Calculations on Ba1 La1 N2 Rh2 (P-4m2, tetragonal) with DFT (r2SCAN) yield a shortest Rh–N bond length of 1.91 Å, a shortest La–N bond length of 2.62 Å and a shortest Ba–N bond length of 2.90 Å.
Calculations on C1 Fe2 Sc2 Si2 (C2/m, monoclinic) with DFT (r2SCAN) yield a shortest Fe–C bond length of 1.74 Å, a shortest Fe–Si bond length of 2.22 Å and a shortest Sc–C bond length of 2.43 Å.
With DFT (r2SCAN), we obtain for Al1 Pt2 Zr1 (Pnma, orthorhombic) a shortest Pt–Al bond length of 2.49 Å and a shortest Pt–Zr bond length of 2.84 Å.
Calculations on La6 P3 S2 Sb1 (C2/m, monoclinic) with r2SCAN+rVV10 yield a shortest La–P bond length of 2.94 Å, a shortest La–S bond length of 3.01 Å and a shortest La–Sb bond length of 3.14 Å.
Calculations on Ac1 I1 Si1 (P-3m1, trigonal) with r2SCAN+rVV10 yield a Si–Si nearest-neighbor distance of 2.51 Å, a shortest Ac–Si bond length of 3.25 Å and a shortest Ac–I bond length of 3.37 Å.
Calculations on orthorhombic Tl3PbBr5 with r2SCAN+rVV10 yield a shortest Pb–Br bond length of 2.93 Å and a shortest Tl–Br bond length of 3.19 Å.
Calculations on Mg1 O3 Pt1 (Cmcm, orthorhombic) with DFT (r2SCAN) yield a shortest Pt–O bond length of 2.00 Å and a shortest Mg–O bond length of 2.03 Å.
Calculations on La1 O8 Pu2 U1 (Pmmm, orthorhombic) with DFT (r2SCAN) yield a shortest U–O bond length of 2.18 Å, a shortest Pu–O bond length of 2.29 Å and a shortest La–O bond length of 2.45 Å.
With r2SCAN+rVV10, we obtain for As2 Sb1 Sn4 (I-42m, tetragonal) a shortest Sn–As bond length of 2.70 Å and a shortest Sn–Sb bond length of 2.93 Å.
With DFT (r2SCAN), we obtain for Ca1 Pd1 Rh1 Sn2 (P4/nmm, tetragonal) a shortest Rh–Sn bond length of 2.60 Å, a shortest Pd–Sn bond length of 2.63 Å and a shortest Ca–Sn bond length of 3.37 Å.
Calculations on Au4 Fe1 Pd5 (P4/mmm, tetragonal) with DFT (r2SCAN) yield a shortest Fe–Pd bond length of 2.59 Å and a shortest Pd–Au bond length of 2.82 Å.
Calculations on Ga2 In1 Mg3 (P4/mmm, tetragonal) with DFT (r2SCAN) yield a shortest Mg–Ga bond length of 2.91 Å and an In–In nearest-neighbor distance of 3.12 Å.
Calculations on As1 Pd1 Pt5 (P4/mmm, tetragonal) with DFT (r2SCAN) yield a shortest Pt–As bond length of 2.52 Å and a shortest Pd–Pt bond length of 2.77 Å.
Calculations on Ti1 V4 W1 (F-43m, cubic) with DFT (r2SCAN) yield a V–V nearest-neighbor distance of 2.47 Å, a shortest Ti–V bond length of 2.90 Å and a shortest V–W bond length of 2.90 Å.
Calculations on Ni4 Ru1 V1 (Cmcm, orthorhombic) with DFT (r2SCAN) yield a Ni–Ni nearest-neighbor distance of 2.31 Å and a shortest V–Ru bond length of 2.43 Å.
With DFT (r2SCAN), we obtain for PaHSe (P-6m2) a shortest Pa–H bond length of 2.25 Å and a shortest Pa–Se bond length of 3.03 Å.
With DFT (r2SCAN), we obtain for Al5 Ni2 Zr1 (I4/mmm, tetragonal) a shortest Ni–Al bond length of 2.40 Å and a shortest Zr–Al bond length of 2.83 Å.
With DFT (r2SCAN), we obtain for Al1 O4 Sm1 Sr1 (I4mm, tetragonal) a shortest Al–O bond length of 1.86 Å, a shortest Sm–O bond length of 2.37 Å and a shortest Sr–O bond length of 2.39 Å.
With DFT (r2SCAN), we obtain for B4 Ni5 Sr2 (C2/m, monoclinic) a B–B nearest-neighbor distance of 1.68 Å, a shortest Ni–B bond length of 2.01 Å and a shortest Sr–B bond length of 2.90 Å.
With DFT (r2SCAN), we obtain for Ge1 Nb1 Rh1 (P-6m2, hexagonal) a shortest Rh–Ge bond length of 2.48 Å and a shortest Nb–Rh bond length of 2.86 Å.
With DFT (r2SCAN), we obtain for Co1 Ni2 Zn1 (P4/mmm, tetragonal) a shortest Co–Ni bond length of 2.45 Å and a Zn–Zn nearest-neighbor distance of 2.54 Å.
Calculations on Ca2 Hf1 Sb4 Zr1 (P2/m, monoclinic) with r2SCAN+rVV10 yield a shortest Hf–Sb bond length of 2.92 Å, a shortest Zr–Sb bond length of 2.94 Å and a shortest Ca–Sb bond length of 3.13 Å.
Calculations on Au1 Cs3 F7 (P4/mbm, tetragonal) with DFT (r2SCAN) yield a shortest Au–F bond length of 1.92 Å and a shortest Cs–F bond length of 2.92 Å.
With r2SCAN+rVV10, we obtain for Tl2ZrCl5F (I4mm) a shortest Zr–F bond length of 1.95 Å, a shortest Zr–Cl bond length of 2.47 Å and a shortest Tl–Cl bond length of 3.42 Å.